1. In₇Cu₂Ag₂Au [P2], -3% biaxial strain in the (001) plane, other dimensions held: DFT-LDA mean density of states in a window of roughly ±0.4 eV centred on E_F 0.355 states/eV per atom
2. TiSn3S4Te4 [C2/m]: GGA-PBEsol mean density of states in a window of roughly ±0.4 eV centred on E_F 0.397 states/eV per atom
3. HfWSTe₃ [P3̄m1]: rev-vdW-DF2 mean density of states in a window of roughly ±0.4 eV centred on E_F 0.386 states/eV per atom
4. Ta₂CN [Imm2], Imm2 order with 75% unlike pairs: GGA-PBEsol mean density of states in a window of roughly ±0.4 eV centred on E_F 0.482 states/eV per atom, configurational energy relative to the ordered Imm2 structure containing 62% unlike pairs -6.186 meV atom⁻¹
5. WZrN₂ [P6̄], -1.5% biaxial strain in the (10-10) plane: GGA-PBEsol mean density of states in a window of roughly ±0.4 eV centred on E_F 0.159 states/eV per atom
6. Hf₂SSe₂Te [Cm], +2.4% uniaxial strain along [001], other dimensions held: DFT-LDA (remark: doubtful) mean density of states in a window of roughly ±0.4 eV centred on E_F 0.151 states/eV per atom
7. SbGa4AlN6 [P3m1]: r2SCAN+rVV10 (remark: doubtful) mean density of states in a window of roughly ±0.4 eV centred on E_F 0.206 states/eV per atom
8. L12 MnZn3 [Pm-3m], spins ferromagnetic: GGA-PBEsol mean density of states in a window of roughly ±0.4 eV centred on E_F 0.552 states/eV per atom, spin polarisation in the vicinity of the Fermi level -27.53 %, maximum site-projected spin moment 2.839 μB; vs observed: MnZn3 (α): ordered moment = 2.5 μB (for Mn, neutron diffraction)